- AlAuSe2 (space group No. 121): r2SCAN+rVV10 field gradient Vzz (Au) -50.2 ×10²¹ V/m², field gradient's asymmetry (Au) 0.61, quadrupole coupling size (Au) 664 MHz, highest NQR line (Au) 352 MHz
- CuIr2Mg (space group No. 12): DFT-r2SCAN quadrupole coupling size (Ir) 116 MHz, highest NQR line (Ir) 65.0 MHz
- Sr2MnBr6 (space group P21/c): r2SCAN with spin–orbit coupling magnetic anisotropy constant 0.0024 MJ/m³, magnetic anisotropy energy 0.0040 meV per magnetic atom
- Pd3PtY4 (space group No. 25): DFT-r2SCAN field gradient Vzz (Pt) -17.4 ×10²¹ V/m², field gradient's asymmetry (Pt) 0.31
- Au(001) on LaGaO3(010) (orthorhombic perovskite structure): r2SCAN+rVV10 spacing 1.95 Å
- Ba4P2O (space group Cmce), holes: HSE06 with spin–orbit coupling highest power factor over relaxation time (600 K) 28 ×10¹⁰ W/(m K² s), highest power factor over relaxation time (900 K) 37 ×10¹⁰ W/(m K² s)
- AlCrV (space group No. 107): r2SCAN with spin–orbit coupling orbital moments (spins along c, Cr) -0.007 μB, orbital moments (spins along a, Cr) -0.004 μB
- PtRhZr4 (space group No. 97): DFT-r2SCAN field gradient Vzz (Pt) -15.7 ×10²¹ V/m², field gradient's asymmetry (Pt) 0.00
- Co2CuGa3 (space group No. 123): r2SCAN with spin–orbit coupling magnetic anisotropy constant -0.019 MJ/m³, magnetic anisotropy energy -0.0044 meV per magnetic atom
- HfSiY (space group No. 129): DFT-r2SCAN Curie Weiss temperature 10 K
- NiAuGe2 (space group P-3m1), 197Au Mössbauer spectrum: DFT-r2SCAN quadrupole splitting (Au) -2.63 mm/s, field gradient Vzz (Au) -24.8 ×10²¹ V/m², field gradient's asymmetry (Au) 0.00
- NaHS4 (space group P-1): r2SCAN+rVV10 shifted to the HSE06 gap direct absorption at 589 nm 11 per μm